Computed values

formula	case	theory	remark	quadrupole coupling C_Q of ²H [MHz]	field-gradient asymmetry η
am-InGaZnO4	H atom (neighbours Zn at 1.71 Å (which has 4 O), In at 1.93 Å (6 O); nearest O at 2.53 and 2.61 Å) at interstitial H (charge -1; as H on metal; nearest metals Zn at 1.7 Å, In at 1.9 Å, Zn at 2.4 Å, In at 3.1 Å and Ga at 3.5 Å)	HSE06 on r²SCAN geometries	such values missed their lab check, which had only other elements; a learned potential made the glass; usually not the lowest form at this charge	0.074	0.08